Computed values

1. methylated amorphous SiO2 (a model of SiOCH), with 2.8 Si-CH3 and 1.4 OH per nm², reaction O-H* + RuCp2 → O-Ru(C5H5)* + CpH (RuCp2 = bis(cyclopentadienyl)ruthenium) at a full inhibitor layer of acetic acid (bound by AcOH + OH* → C2H3O2* + H2O; 0.7 per nm²), 1.45 nm² cell, gas at 10 Pa: transition-state theory on ωB97M-V//r²SCAN+rVV10 (remark: not checked against measurements; one patch of a glass that a learned potential made; the slab may have a lower form; with estimated vibrations) Arrhenius activation energy for reaction from the adsorbed state (250 °C) 2.75 eV, log10 of the forward rate constant from the adsorbed state (s⁻¹) at 250 °C -14.5, log10 of the reverse rate constant in s⁻¹ at 250 °C 6.0, Ea,des of the gaseous product at 250 °C (Arrhenius) 1.15 eV, base-10 logarithm of the product desorption rate constant in s⁻¹ at 250 °C 7.5, log10 of the reactive uptake coefficient at 250 °C -25.8
2. a-Al2O3 slab with 7.2 surface OH per nm², reaction O-H* + MoO2Br2 → O-MoO2Br* + HBr, surface cell area 1.11 nm², p = 10 Pa: transition-state theory on rev-vdW-DF2//r²SCAN+rVV10 (remark: this method missed its lab check on sticking probabilities; includes a surface proton's move; one patch of a glass that a learned potential made; other bonds change too; the slab has a lower form) Arrhenius activation energy for reaction from the adsorbed state (250 °C) 0.53 eV, log10 of the forward rate constant from the adsorbed state (s⁻¹) at 250 °C 8.2
3. amorphous Si3N4 with 4.3 NH2 and 4.3 NH per nm², reaction [C2F3O2]* + Ru(tmm)(CO)3 → [C2F3O2]Ru(tmm)(CO)2* + CO (Ru(tmm)(CO)3 = tricarbonyl(trimethylenemethane)ruthenium) at a full inhibitor layer of CF3COOH (bound by CF3COOH + NH2* → C2O2F3* + NH3; 3.4 per nm²), 1.16 nm² cell, gas at 10 Pa: transition-state theory on optB88-vdW//r²SCAN+rVV10 (remark: not checked against measurements; an unconfirmed saddle; its edge-sharing tetrahedra may be unusually reactive; one patch of a glass that a learned potential made; the slab has a lower form; with estimated vibrations) Arrhenius activation energy for reaction from the adsorbed state (250 °C) 1.68 eV, log10 of the forward rate constant from the adsorbed state (s⁻¹) at 250 °C -2.8, log10 of the reverse rate constant in s⁻¹ at 250 °C 11.1, log10 of the reactive uptake coefficient at 250 °C -14.3
4. bare W(110), reaction [C2H3O2]* + Mo(CO)6 → [C2H3O2]Mo(CO)5* + CO at a full inhibitor layer of acetic acid (bound by AcOH → C2H3O2* + ½ H2; 7.4 per nm²), 1.48 nm² cell, gas at 10 Pa: transition-state theory on optB88-vdW//r²SCAN+rVV10 (remark: not checked against measurements; with estimated vibrations) Arrhenius activation energy for reaction from the adsorbed state (250 °C) 1.23 eV, log10 of the forward rate constant from the adsorbed state (s⁻¹) at 250 °C -1.8, log10 of the reverse rate constant in s⁻¹ at 250 °C 5.1, log10 of the reactive uptake coefficient at 250 °C -14.8
5. O-terminated TiN(111) with 1 ML O on the sites of the next N layer and H on 1/3 of the O atoms, reaction O-H* + SiMe3(NMe2) → O-SiMe3* + HNMe2 (SiMe3(NMe2) = (dimethylamino)trimethylsilane), surface cell area 0.93 nm², p = 10 Pa: transition-state theory on rev-vdW-DF2//r²SCAN+rVV10 (remark: this method missed its lab check on sticking probabilities; a higher saddle may lie on the way) Arrhenius activation energy for reaction from the adsorbed state (250 °C) 1.58 eV, log10 of the forward rate constant from the adsorbed state (s⁻¹) at 250 °C -5.3, log10 of the reverse rate constant in s⁻¹ at 250 °C -2.4, log10 of the reactive uptake coefficient at 250 °C -13.5
6. (0001) face of ruthenium with atomic oxygen adsorbed in one of every four hcp hollows (2×2 periodicity), reaction HfCl4 → HfCl3* + Cl*, surface cell area 1.01 nm², p = 10 Pa: transition-state theory on r²SCAN+rVV10 (remark: this method missed its lab check on sticking probabilities) Arrhenius activation energy for reaction from the adsorbed state (250 °C) 0.51 eV, log10 of the prefactor of the reaction from the adsorbed state in s⁻¹ at 250 °C 12.8, log10 of the forward rate constant from the adsorbed state (s⁻¹) at 250 °C 7.9, log10 of the reverse rate constant in s⁻¹ at 250 °C 8.7, log10(r_fwd / s⁻¹) per site at 250 °C, reverse reaction neglected 4.1
7. bare Cu(111) surface, reaction HfCl4 → HfCl3* + Cl* at a full inhibitor layer of ethanol (bound by EtOH → C2H5O* + ½ H2; 4.7 per nm²), less one molecule per cell,, surface cell area 1.48 nm², p = 10 Pa: transition-state theory on optB88-vdW//r²SCAN+rVV10 (remark: not checked against measurements; includes a rearrangement of the surface; the inhibitors move aside, over an unknown barrier; with estimated vibrations) Arrhenius activation energy for reaction from the adsorbed state (250 °C) 0.46 eV, log10 of the forward rate constant from the adsorbed state (s⁻¹) at 250 °C 8.7, log10(r_fwd / s⁻¹) per site at 250 °C, reverse reaction neglected 4.1
8. bare Mo(110) surface, reaction C5HF6O2* + H2 → Hhfac + H* at a full inhibitor layer of hexafluoroacetylacetone (enol) (bound by Hhfac → C5HO2F6* + ½ H2; 2.6 per nm²), surface cell area 1.54 nm², p = 10 Pa: transition-state theory on rev-vdW-DF2//r²SCAN+rVV10 (remark: r2SCAN+rVV10 missed its lab check on layers' densities and losses) Arrhenius activation energy for reaction from the adsorbed state (250 °C) 1.24 eV, log10 of the forward rate constant from the adsorbed state (s⁻¹) at 250 °C 0.4, log10 of the reverse rate constant in s⁻¹ at 250 °C 5.1, Ea,des of the gaseous product at 250 °C (Arrhenius) 2.54 eV, base-10 logarithm of the product desorption rate constant in s⁻¹ at 250 °C -3.5, log10 of the reactive uptake coefficient at 250 °C -20.7